First-principles data

When MgCu2-type BaPd2 is calculated with r²SCAN, the (1/ρ)(dρ/dT) at 300 K is 0.34 % per K, the 77 K resistivity is 8.2 μΩ·cm, the resistivity of a 8 nm nanowire along the most favorable of the three axes at 300 K is 100 μΩ·cm, the current-weighted electron mean free path at 300 K is 23 nm, the Drude lifetime τ_D at T = 300 K is 33 fs and the κ_e (Wiedemann–Franz, 300 K) is 20 W/m·K.

We ran r²SCAN on Pd2Si (I4/mmm) and found that its (1/ρ)(dρ/dT) at 300 K is 0.37 % per K, its 77 K resistivity is 1.0 μΩ·cm, its resistivity of a 8 nm nanowire along the most favorable of the three axes at 300 K is 13 μΩ·cm, its current-weighted electron mean free path at 300 K is 20 nm, its Drude lifetime τ_D at T = 300 K is 15 fs and its κ_e (Wiedemann–Franz, 300 K) is 120 W/m·K.

When HfGa2 (I41/amd) is calculated with r²SCAN, the (1/ρ)(dρ/dT) at 300 K is 0.36 % per K, the 77 K resistivity is 4.1 μΩ·cm, the resistivity of a 8 nm nanowire along the most favorable of the three axes at 300 K is 37 μΩ·cm, the current-weighted electron mean free path at 300 K is 8.2 nm, the Drude lifetime τ_D at T = 300 K is 12 fs and the κ_e (Wiedemann–Franz, 300 K) is 31 W/m·K.

We ran r²SCAN on NiCu3 (I4/mmm) and found that its (1/ρ)(dρ/dT) at 300 K is 0.37 % per K, its 77 K resistivity is 0.30 μΩ·cm, its resistivity of a 8 nm nanowire along the most favorable of the three axes at 300 K is 12 μΩ·cm, its current-weighted electron mean free path at 300 K is 36 nm, its Drude lifetime τ_D at T = 300 K is 54 fs and its κ_e (Wiedemann–Franz, 300 K) is 310 W/m·K.

When Zr6ON (R-3) is calculated with r²SCAN, the (1/ρ)(dρ/dT) at 300 K is 0.38 % per K, the 77 K resistivity is 8.3 μΩ·cm, the resistivity of a 8 nm nanowire along the most favorable of the three axes at 300 K is 69 μΩ·cm, the current-weighted electron mean free path at 300 K is 3.9 nm, the Drude lifetime τ_D at T = 300 K is 12 fs and the κ_e (Wiedemann–Franz, 300 K) is 12 W/m·K.

When YMgRh (Pnma) is calculated with r²SCAN, the (1/ρ)(dρ/dT) at 300 K is 0.35 % per K, the 77 K resistivity is 4.6 μΩ·cm, the resistivity of a 8 nm nanowire along the most favorable of the three axes at 300 K is 33 μΩ·cm, the current-weighted electron mean free path at 300 K is 8.1 nm, the Drude lifetime τ_D at T = 300 K is 14 fs and the κ_e (Wiedemann–Franz, 300 K) is 29 W/m·K.

We ran r²SCAN on NdPdGa (Pnma) and found that its (1/ρ)(dρ/dT) at 300 K is 0.34 % per K, its 77 K resistivity is 15 μΩ·cm, its resistivity of a 8 nm nanowire along the most favorable of the three axes at 300 K is 75 μΩ·cm, its current-weighted electron mean free path at 300 K is 3.0 nm, its Drude lifetime τ_D at T = 300 K is 6.3 fs and its κ_e (Wiedemann–Franz, 300 K) is 10 W/m·K.

When ZrRe2 (P63/mmc) is calculated with r²SCAN, the (1/ρ)(dρ/dT) at 300 K is 0.35 % per K, the 77 K resistivity is 12 μΩ·cm, the resistivity of a 8 nm nanowire along the most favorable of the three axes at 300 K is 70 μΩ·cm, the current-weighted electron mean free path at 300 K is 1.9 nm, the Drude lifetime τ_D at T = 300 K is 4.2 fs and the κ_e (Wiedemann–Franz, 300 K) is 11 W/m·K.